{"formula": "CdZnSSe", "sg": "#156", "case": "neutral missing Se atom, 36-atom cell, from the pure elements", "xc": "rSCAN", "remark": "doubtful: it includes the strain energy of another functional's geometry", "formation enthalpy [eV]": 3.59}
{"formula": "WSiC2", "sg": "#156", "case": "neutral missing W atom, 36-atom cell, from the pure elements", "xc": "DFT (PBEsol)", "formation enthalpy [eV]": 3.17}
{"formula": "aktashite (Cu6Hg3As4S12)", "case": "neutral Hg-on-As antisite (site 2 of 2), 25-atom cell, from the pure elements", "xc": "DFT (PBE)", "remark": "doubtful: it includes the strain energy of another functional's geometry", "formation enthalpy [eV]": 1.25}
{"formula": "2H-WSe2", "case": "neutral missing W atom, 24-atom cell, Se-rich", "xc": "PBE+D3(BJ)", "formation enthalpy [eV]": 3.18}
{"formula": "Cs2CdPbF6", "sg": "#225", "case": "neutral missing Cs atom, 40-atom cell, from the pure elements", "xc": "DFT-LDA", "formation enthalpy [eV]": 4.65}
{"formula": "CdHgSSe", "sg": "R3m", "case": "neutral Hg-on-Cd antisite, 28-atom cell, from the pure elements", "xc": "DFT (PBEsol)", "formation enthalpy [eV]": 0.84}
{"formula": "TaNbS2Te2", "sg": "#187", "case": "neutral Te-on-Nb antisite, 24-atom cell, from the pure elements", "xc": "PET-MAD-S 1.6 (machine-learned potential)", "remark": "doubtful: it includes the strain energy of another functional's geometry", "formation enthalpy [eV]": 5.24}
{"formula": "SeS", "sg": "C2", "case": "neutral S-on-Se antisite (site 1 of 2), 24-atom cell, S-rich", "xc": "DFT (PBE)", "remark": "doubtful: it includes the strain energy of another functional's geometry", "formation enthalpy [eV]": 0.19}
{"formula": "Mo2S3Se", "sg": "#164", "case": "neutral missing Mo atom (next to 6 S), 36-atom cell, from the pure elements", "xc": "PBE+D3(BJ)", "formation enthalpy [eV]": 6.76}
{"formula": "ZrSnC2", "sg": "#156", "case": "neutral missing Zr atom (site 3 of 4), 48-atom cell, from the pure elements", "xc": "r²SCAN+D3(BJ)-ATM", "remark": "doubtful: it includes the strain energy of another functional's geometry", "formation enthalpy [eV]": 8.92}
{"formula": "Ge3Si2C", "sg": "#156", "case": "neutral interstitial O, 24-atom cell, from the pure elements", "xc": "optB88-vdW", "remark": "doubtful: it includes the strain energy of another functional's geometry", "formation enthalpy [eV]": -3.16}
{"formula": "TiNbRu2", "sg": "#123", "case": "neutral missing Ti atom, 32-atom cell, from the pure elements", "xc": "DFT (PBEsol)", "formation enthalpy [eV]": 2.10}